First-principles data

r2SCAN+rVV10 run on Ba4Te3S (space group Pmmm) finished: average vibrational frequency of the barium atoms = 82 cm-1, average vibrational frequency of the tellurium atoms = 87 cm-1, average vibrational frequency of the sulfur atoms = 141 cm-1